Calculated properties

Formula & Symmetry & System & Theory & Remark & Result \\
\hline
aqueous [Bi(C2H3N3)2(H2O)6]³⁺ & - & square antiprismatic, singlet, ligand bound by 2 ring N, protonated at ring N ×2; ligand, in any protonation state: 1,2,4-triazole & B3LYP-D4/C-PCM with 12 explicit outer waters & - & ⟨r(Bi–N_ring)⟩ 2.512 Å; mean bismuth–oxygen distance for inner-sphere water ligands 2.565 Å; number of solute–H···OH₂ hydrogen bonds to the outer waters 12; total number of HBs accepted from the outer solvating waters 5 \\
isolated Co adatom on Ru(0001) with 25% In in the top layer & - & - & transition-state theory on r2SCAN+rVV10 with PBEsol's prefactor & not checked against measurements; the slab's magnetism may be an artefact; the added element's arrangement is assumed; the prefactor is assumed, and may be tenfold off & adatom-surface atom exchange rate per path at 25 °C 6.8e-17 s⁻¹; adatom-surface atom exchange rate per path at 100 °C 4.1e-11 s⁻¹; adatom-surface atom exchange rate per path at 250 °C 0.00016 s⁻¹; adatom-surface atom exchange rate per path at 400 °C 0.70 s⁻¹ \\
dissociation of [Zn(C3H4N2)2(H2O)4]²⁺ into [Zn(C3H4N2)2(OH)(H2O)2]⁺, H2O and H⁺ in water & - & ligand, in any protonation state: pyrazole & PBE0-D3(BJ)/SMD//B3LYP-D4 with no outer waters and a literature proton hydration energy & the same calculation in ωB97M-V/SMD missed its lab check; the method's mean absolute error on like measurements is 4.1 log units & ionisation constant pKa at 25 °C 8.5 \\
clean Al(111) & - & ordered monolayer of the phosphonic acid C10H6F17O3P (R-PO(OH)2 → RPO3H* + ½ H2, R = 1H,1H,2H,2H-perfluorodecyl), 2.9 molecules/nm², 1 per cell & r2SCAN+rVV10 on rev-vdW-DF2 geometries & not checked against measurements & substrate work function before coating 4.13 eV \\
4H-silicon carbide & P6_3mc & substitutional mercury on the silicon site, 4H polytype, charge 0, spin 1, on the hexagonal site of Si, about Cs symmetry, nucleus: C with 4 Si at 1.88 to 1.90 Å, 5.49 Å from the atom with the most spin, mean of 2 alike & DD-PBE0 on HSE06 geometries & - & carbon-13 contact hyperfine coupling 4.97 MHz; axial component b of the carbon-13 hyperfine tensor (A∥ = a + 2b) 4.08 MHz; Voronoi atomic spin population ρ 0.071 electrons \\
glassy Ga2O3 & - & O atom (bonded to 2 Ga at 1.77 to 1.79 Å), quenched structure 7, no defects & LAK on r2SCAN geometries & such values missed their lab check; a learned potential made the glass & nuclear quadrupole coupling constant C_Q of ¹⁷O -6.10 MHz \\
Pbcn-phase Hf0.5Zr0.5O2 & - & film constrained in plane to the (011) net of the polar phase, biaxially strained by +3%, own lowest-energy orientation, alloy modeled by one Hf16Zr16O64 SQS & r2SCAN+rVV10 & - & volume per cation 36.97 Å³; half the trace of the in-plane stress tensor (tensile positive) 0.8 GPa \\
a-InGaZnO4 model prepared by cooling at 3 K/ps & - & In atom (neighbours O at 2.11, 2.13, 2.17, 2.20, 2.28 and 2.44 Å; nearest metal Zn at 3.05 Å; 2.27 Å from the defect) at an O vacancy (charge +2; the missing O was bonded to 2 In and 2 Zn; nearest metals Zn at 2.1 Å, In at 2.2 Å, In at 2.3 Å, Zn at 2.5 Å and Ga at 2.7 Å) & LAK on r2SCAN geometries & such values missed their lab check, which had only other elements; a learned potential made the glass; includes a lasting rearrangement of the glass; the sign means little, as η is near 1 & ¹¹⁵In quadrupolar coupling constant C_Q 134 MHz; quadrupolar asymmetry parameter η_Q 0.92 \\
rock-salt magnesium oxide & - & substitutional scandium on the magnesium site complexed with substitutional titanium on the magnesium site, charge 0, spin 3/2, about C2v symmetry, nucleus: O with 5 Mg at 2.07 to 2.11 Å and 1 Ti at 2.23 Å, 2.23 Å from the atom with the most spin, mean of 2 alike & r2SCAN on HSE06 geometries & in a test radical the isotropic part was over 25% off the all-electron value & ¹⁷O hyperfine coupling (A_xx + A_yy + A_zz)/3 -0.74 MHz; ¹⁷O anisotropic hfi parameter (A∥ − a)/2 0.55 MHz \\
Ti5Si3 & P63/mcm & V migration by the vacancy mechanism, on Ti's site, paired with a vacancy of Ti, rich limits set by the pure elements or spontaneous vacancies, ignoring other compounds & RPBE on r2SCAN geometries & the same calculation in r2SCAN missed its lab check; diffusion in real samples may be far faster & activation energy of diffusion with equilibrium vacancies, Ti-rich 5.53 eV; activation energy of diffusion with equilibrium vacancies, Si-rich 4.33 eV \\
gas-phase negative ion formation via e⁻ + CrOF4 → CrF4⁻ + O & - & - & CCSD(T)//ωB97X-D3(BJ) & not checked against measurements; some of this molecule's thresholds have a large triples correction & thermochemical threshold at 0 K -1.25 eV \\
2H-aluminum nitride & - & substitutional antimony on the nitrogen site, spin magnetic moments of 2 and 1 μB in charge states +2 and +1, respectively & DD-r2SCAN & the spin is unsure; such values missed their lab check & relaxation energy in charge state +2, from the equilibrium geometry of charge state +1 0.66 eV; electron–phonon coupling strength (Huang–Rhys factor) in charge state +2, from the geometry of charge state +1 12; effective phonon frequency ħΩ for charge state +2 in the +2/+1 configuration coordinate diagram 47 meV; relaxation energy in charge state +1, from the equilibrium geometry of charge state +2 0.71 eV; electron–phonon coupling strength (Huang–Rhys factor) in charge state +1, from the geometry of charge state +2 12; effective phonon frequency ħΩ for charge state +1 in the +2/+1 configuration coordinate diagram 49 meV \\
nickel monosilicide (NiSi) & Pnma & randomly distributed substitutional S on Si sites, 6.2 defects per 100 lattice sites, i.e. 12% of the Si sublattice & r2SCAN on PBEsol geometries & - & approximate Ni share of the projected DOS at the Fermi level 79 %; approximate Si share of the projected DOS at the Fermi level 15 %; approximate S share of the projected DOS at the Fermi level 6 % \\
In-doped polar orthorhombic HfO2 (Pca2₁) with In on 6.25% of cation sites and charge-compensating vacancies on 1.56% of O sites & - & (111) film, biaxial strain ε = -2%, one Hf30In2O63 quasirandom cell, lowest-lying unconstrained +P to −P path found, 32 f.u. & HSE06 on r2SCAN+rVV10 geometries & not checked against measurements & switching barrier E_b 23.5 meV per formula unit \\
the (110) surface of rock salt (Fm-3m) ZnO & - & with water at a chemical potential of -1.0 eV from a free molecule's energy at 0 K, lowest termination found & r2SCAN+rVV10 & not checked against measurements & surface concentration of water 5.8 H2O per nm² \\
clean Co(0001) & - & surface Co atom (bonded to 9 Co, and to Mo of the adsorbate; level with the adsorbate-free surface's top heavy atom; one of 2 alike) beside the adsorbed product of the step MoCl3* → MoCl2* + Cl* (earlier: MoCl5 dissociates at its bond to Cl, then the fragment gives Cl to the face), coverage 1.19 × 10¹⁴ cm⁻² & RPBE ΔSCF on r2SCAN+rVV10 geometries & its lab check passed, but had no case like this; the product may have lower forms; about the mean of a spin-split line & XPS chemical shift of Co 2p3/2 from the substrate component 0.33 eV \\
titanium nitride (TiN) & Fm-3m & yttrium diffusion by exchange with a vacancy, on the Ti sublattice, in a pair with one Ti vacancy & optB86b-vdW on r2SCAN geometries & not checked against measurements; activation energies built on it missed their lab check & activation energy for migration in three dimensions 3.62 eV; highest saddle-point energy for solute jumps, relative to the most stable solute–vacancy pair 3.59 eV \\
reaction Ir(EtCp)(chd)* + O* → Ir(cyclo[C(CHCH3)CHCHCHCH])(chd)* + OH* on Ir(111) precovered with 7.4 O per nm² & - & 1.61 nm² cell, chd: 1,3-cyclohexadiene & harmonic transition-state theory on r2SCAN+rVV10//rev-vdW-DF2 & the same calculation in rev-vdW-DF2 missed its lab check on clean surfaces' barriers; includes a transfer of charge that depends on the cell, and is probably overstated; an adsorbed state may be short-lived; may be too fast, as any rise to the separated fragments isn't counted & log10 of the forward rate constant in s⁻¹ at 200 °C, per site at unit coverages 3.0; log10 of the forward rate constant in s⁻¹ at 300 °C, per site at unit coverages 4.7; log10 of the forward rate constant in s⁻¹ at 400 °C, per site at unit coverages 6.0 \\
O vacancy with added NH near the interface of monoclinic HfO2(001) on amorphous SiO2 & - & 2.0 Å into the a-SiO2 from interface 1 & r2SCAN & one site in one model; not checked against measurements & energy released on binding a free NH radical (positive if bound), charge +2 throughout 1.75 eV; energy released on binding a free NH radical (positive if bound), charge +1 throughout 4.45 eV; binding energy (positive if bound) relative to a free NH radical (Fermi level at the VBM of monoclinic HfO2) 3.03 eV; binding energy (positive if bound) relative to a free NH radical (Fermi level at mid-gap of monoclinic HfO2) 4.46 eV \\
C2H5 adsorbed on the Mo(110) surface with 2.3 preadsorbed EtCp ligands per nm² & - & slab area 1.75 × 10⁻¹⁴ cm² per cell & r2SCAN+rVV10//rev-vdW-DF2 & the same calculation in rev-vdW-DF2 missed its lab check on clean surfaces & E_f (vs. CH4(g), H2(g)) 0.92 eV \\
HfF4 (100) surface & - & ligand transfer F* + Zn(CH3)2 → CH3* + ZnF(CH3), which hands CH3 to a top Hf atom (originally bonded to 6 F), periodic surface cell, 1.52 nm² in area & rev-vdW-DF2//r2SCAN+rVV10 & not checked against measurements & adsorption energy before reaction (negative if bound) -0.58 eV; overall reaction energy, separated reactants to separated products 1.17 eV; E(adsorbed products) − E(separated reactants) -0.41 eV; ΔE_des of the gaseous product 1.57 eV \\
surface reaction CH3NC(CH2)N_ads → CH2CN_ads + CH3N_ads on NiAl(100), Al termination & - & - & r2SCAN+rVV10//rev-vdW-DF2 & not checked against measurements & reaction energy at infinite separation of the adsorbed species 0.42 eV \\
gas-phase dissociative ionization e⁻ + Cr(CO)4(SMe2) → Cr(CO)3(SMe2)⁺ + CO + 2 e⁻ & - & - & PBE0-D3(BJ)//ωB97X-D3(BJ) & not checked against measurements; a ground state's spin is unsure & thermochemical threshold at 0 K 7.85 eV \\
β-Si3N4(0001) functionalized with NH2 at 6.0/nm² and NH at 6.0/nm² & - & band of the symmetric N-H stretch of weakly hydrogen-bonded NH2 bonded to Si (2 modes per cell) at the reacting site after the step Ru(dmbd)(CO)3 → Ru(dmbd)(CO)2* + CO (dmbd = 2,3-dimethylbutadiene), computational cell 1.5 nm² in area & PBEsol & not checked against measurements; the product may have lower forms & infrared intensity I_⊥ (per cell, field perpendicular to the surface plane) 13 km/mol \\